DFT results

* MnFe<sub>8</sub> (space group I4/mmm, #139), (110) slab, 11.8 Å thick: DFT (PBEsol) work function 4.97 eV
* KH<sub>8</sub>N<sub>3</sub> (space group C222<sub>1</sub>, #20), substitutional C impurity at the N site (3-fold site), substitution level 1/18: HSE06 hybrid DFT calculated maximum gap around the Fermi energy 2.402 eV, calculated E<sub>LUMO</sub> − E<sub>HOMO</sub> 2.402 eV, total spin magnetic moment of the cell 1 μB, largest single-site spin moment (m<sub>max</sub>) 0.214 μB